Simulation summary

| crystal | space group | case | functional | remark | result |
|---|---|---|---|---|---|
| polar orthorhombic Hf$_{0.5}$Zr$_{0.5}$O$_2$ (space group 29) with a cation-site Ce fraction of 12.5% | - | (001) film at 0% biaxial strain, one quasi-random Hf14Zr14Ce4O64 cell, uniform polarization reversal with oxygen crossing the cation planes, through Pbcm | DFT (LDA) | the same calculation in r2SCAN+rVV10 missed its lab check; real films switch at far lower fields | intrinsic coercive field from max. dE/dP along the path, forward switching 15.8 MV/cm; E$_c$,int from the path's maximum slope, backward direction 16.1 MV/cm |
| silicon (100) surface in the 2×1 reconstruction with one hydrogen atom bonded to each dimer atom | - | C atom (in C5H5Ni; bonded to H, 2 C and Ni; one of 5 alike) of the adsorbed product of the step Si-H* + NiCp2 → Si-Ni(C5H5)* + CpH, coverage 0.85 per nm² | r2SCAN+rVV10 | the product may have lower forms | bonded C–H distance 1.08 Å; smallest bond length d(C–C) 1.42 Å; longest C–C bond length 1.43 Å; bonded C–Ni distance 2.12 Å; height above the topmost non-hydrogen atom of the adsorbate-free surface 2.6 Å |
| ZrHfO$_4$ | Pc, monoclinic | scandium-nitrogen pair (Sc$_\text{Hf}$–N$_\text{O}$), polar orthorhombic phase, Hf and Zr in alternate (001) planes, charge +3, spin 1/2, on the O site with 2 Hf and 1 Zr at a mean 2.11 Å, about C1 symmetry, nucleus: O with 1 N at 1.35 Å, 1 Sc at 2.25 Å and 2 Zr at 2.31 to 2.45 Å, 1.35 Å from the atom with the most spin | r2SCAN on HSE06 geometries | - | quadrupolar coupling constant χ of oxygen-17 -12.4 MHz; atomic spin population (Voronoi partitioning) 0.146 electrons |
| (101) face of alpha-cristobalite SiO$_2$ carrying 4.9 hydroxyls per square nanometre as single silanols | - | Ti atom (in C12H21O5Ti; bonded to 2 O and 3 C, and to O of the surface) of the adsorbed product of the step O-Ti(C5Me5)(OMe)2* + O3 → O-Ti(OMe)2(C5Me5O3)* (earlier: Ti(C5Me5)(OMe)3 binds at O-H and loses OMe as MeOH), coverage 0.61 per nm² | PBEsol ΔSCF on r2SCAN+rVV10 geometries | its lab check passed, but had no case like this; its calibration, in a metal, may not carry over; the product may have lower forms; less sure for a transition metal in a compound | BE(Ti 2p3/2) relative to E$_{vac}$ of the surface prior to adsorption (single-line experimental calibration) 462.09 eV |
| the product complex of the gas-phase ligand exchange InCl3 + BBr3 → InBrCl2 + BBr2Cl | - | singlet | PW6B95-D3(BJ)//ωB97X-D3(BJ) | not checked against measurements | ΔH_298 with respect to the isolated reactants -60.0 kJ mol⁻¹ |
| loss of one H atom from adsorbed C$_2$H$_5$ to the Ir(100) surface, leaving CH$_3$CH* and H* | - | - | r2SCAN+rVV10//rev-vdW-DF2 | not checked against measurements | reaction energy with each species adsorbed separately -0.60 eV |
| A-type La$_2$O$_3$ | - | nitrogen atom occupying an oxygen lattice site (N$_\text{O}$), net spin 0 μB at charge +1 and 1 μB at charge 0, in a metastable form at charge +1 | DFT-HSE06 | one charge is never the lowest (negative U); a lower electronic state was found; such values missed their lab check | emission FWHM at 0 K for electron capture in charge state +1 0.42 eV |
| adsorbate-free α-Al$_2$O$_3$(0001) | - | ordered monolayer of the thiol C18H38S (R-SH → RS* + H*, R = octadecyl, H* on a surface anion), 5.11 molecules per nm², 1 per cell | rev-vdW-DF2 | - | number of tail bonds in the gauche conformation 0 per cell; average number of molecule–surface bonds 1 per molecule; S(molecule)–Al(surface) bond length 2.21 Å |
| short-circuited MIM structure (insulator: wurtzite ZnO(0001), electrodes: NiAl(110)) | - | 8 cation planes thick, CsCl-type NiAl strained to fit the film, abrupt single-domain model, at the interface that the polarization points toward | r2SCAN+rVV10 | not checked against measurements | Zn(film)–Ni(electrode) contacts per unit interface area 11.1 per nm²; minimum Zn(film)–Ni(electrode) interatomic distance d$_{min}$ 2.46 Å; ⟨d⟩ of Zn(film)–Ni(electrode) contacts 2.59 Å; Zn(film)–Al(electrode) contacts per unit interface area 11.1 per nm²; minimum Zn(film)–Al(electrode) interatomic distance d$_{min}$ 2.73 Å; ⟨d⟩ of Zn(film)–Al(electrode) contacts 2.79 Å |
| β-Si$_3$N$_4$(0001) (NH$_2$: 6.0/nm², NH: 6.0/nm²) | - | reaction N-H* + AlBr3 → N-AlBr2* + HBr (first ligand exchange), 1.50 nm² cell | r2SCAN+rVV10 | the saddle may be that of another motion | ZPE contribution to E$_a$ (from the adsorbed state) -0.17 eV; ΔE$_{ZPE}$ of the TS, referenced to infinitely separated reactants -0.10 eV |
| wurtzite-type AlN with zinc substituted on 8.33% and hafnium on 8.33% of the cation sites | - | (0001) film at +3% biaxial strain, one quasi-random Al40Zn4Hf4N48 cell, uniform polarization reversal through the layered hexagonal structure | DFT-PBEsol | not checked against measurements | ferroelectric switching barrier 141.7 meV per formula unit; ΔE(reversed − initial), same dopant site occupancy -1.7 meV per formula unit; P$_{sp}$ (half the switching charge along c) 107.9 μC/cm² |
| amorphous InZnO_x (In/Zn = 2/1) | - | O atom (bonded to 4 In; 3.63 Å from the defect) at an O vacancy (charge 0; the missing O was bonded to 4 In; nearest metals In at 1.4 Å, In at 2.0 Å, In at 2.4 Å, In at 2.8 Å and Zn at 3.7 Å) | DFT-r2SCAN | such values missed their lab check; a learned potential made the glass | oxygen-17 quadrupolar coupling C_Q 2.24 MHz; η$_Q$ 0.52 |